Calculated properties

Formula	Case	Method	Remark	Result
clean α-Al2O3(0001) surface	Cl atom (bonded to Al of the surface) of reacted HCl (split into Cl (on Al) and H (on O)), 0.73 nm⁻² coverage	PBEsol ΔSCF on r²SCAN+rVV10 geometries	not checked against measurements; other products may be lower	core-level Cl 2p3/2 binding-energy shift (relative to Cl bonded to H in gaseous HCl) -3.69 eV
α-cristobalite SiO2(101) with 4.9 single silanols per nm²	Cl atom (in Cl2HHfS; bonded to Hf; one of 2 alike) of the adsorbed product of the step O-HfCl3* + H2S → O-HfCl2(SH)* + HCl (earlier: HfCl4 binds at O-H and loses Cl as HCl), coverage 0.61 per nm²	r²SCAN ΔSCF on r²SCAN+rVV10 geometries	not checked against measurements; the product may have lower forms	core-level Cl 2p3/2 binding-energy shift (relative to Cl bonded to Hf in gaseous HfCl4) -1.51 eV; initial-state part of the Cl 2p3/2 shift (relative to Cl bonded to Hf in gaseous HfCl4) -0.87 eV; final-state (screening) part of the Cl 2p3/2 shift (relative to Cl bonded to Hf in gaseous HfCl4) -0.64 eV
a-HfO2 functionalized with OH at 6.7 groups/nm²	Cl atom (bonded to Si, and to Hf of the surface) of intact adsorbed SiCl4, 0.84 nm⁻² coverage	HSE06 ΔSCF on r²SCAN+rVV10 geometries	not checked against measurements; one small patch, and a learned potential made the glass; at best metastable, as a reacted form is lower	core-level Cl 2p3/2 binding-energy shift (relative to Cl bonded to Si in gaseous SiCl4) -3.60 eV
bare Mo(110)	Cl atom (bonded to 3 Mo of the surface; one of 2 alike) of the adsorbed product of the step TiCl3* → TiCl2* + Cl* (earlier: TiCl4 dissociates at its bond to Cl), coverage 0.89 per nm²	r²SCAN ΔSCF on r²SCAN+rVV10 geometries	not checked against measurements; the product may have lower forms	core-level Cl 2p3/2 binding-energy shift (relative to Cl bonded to Ti in gaseous TiCl4, after adding the adsorbate-free surface's work function) -2.03 eV; initial-state part of the Cl 2p3/2 shift (relative to Cl bonded to Ti in gaseous TiCl4, after adding the adsorbate-free surface's work function) 0.60 eV; final-state (screening) part of the Cl 2p3/2 shift (relative to Cl bonded to Ti in gaseous TiCl4, after adding the adsorbate-free surface's work function) -2.63 eV